DFT results

| crystal | symmetry | case | method | magnetic moment [μB per atom] | experiment |
|---|---|---|---|---|---|
| AuCrO₂ (gold chromium oxide) | R-3m, rhombohedral | lattice fixed to that of AgCrO₂ | PBE0 | 0.75 | - |
| Fe₅ZnO₈ (iron zinc oxide) | F-43m, cubic | uniaxially strained by +2.4% along [110], zero transverse strain | DFT (PBE) | 1.00 | unstrained Zn0.5Fe2.5O4 (alloy, spinel, Fd-3m): saturation moment per atom 0.829 μB |
| GdVO4 | I41/amd | - | HSE06 hybrid DFT | 1.17 | - |
| CsCl-type PdMn | - | (110) biaxial strain, ε = +1.5% | DFT-LDA | 0.00 | - |
| CoO₂ (cobalt oxide) | - | 2D sheet, +1.6% in-plane uniaxial strain perpendicular to the shortest lattice vector | r2SCAN meta-GGA | 0.33 | - |
| Sr2RuZrO6 | I4/m | - | DFT (PBE) | 0.20 | - |
| FePdNiPt | P4/mmm | - | r2SCAN meta-GGA | 1.20 | - |
| RbGd3F10 | Fm-3m | - | PBE+U | 1.50 | - |